First-principles data

zirconium orthogermanate [#65], (001) biaxial strain, ε = -3%; DD-PBE0; calculated minimum direct energy gap: 3.716 eV
black orthorhombic caesium lead triiodide, -1.6% uniaxial deformation along [100]; HSE06; calculated minimum direct energy gap: 3.285 eV
HgAsAlSeTe3 [P1]; HSE06; calculated minimum direct energy gap: 1.697 eV
InBa2O3Cl [#129]; SCAN+rVV10; calculated minimum direct energy gap: 3.180 eV